DFT results

La3HfSb5 in P6_3/mcm by r²SCAN+rVV10 => ratio of absorption cross-section to particle volume for a small sphere suspended in water at wavelengths of 400 to 700 nm 12 μm²/μm³, ratio of absorption cross-section to particle volume for a small sphere suspended in water at wavelengths of 700 to 1350 nm 4.6 μm²/μm³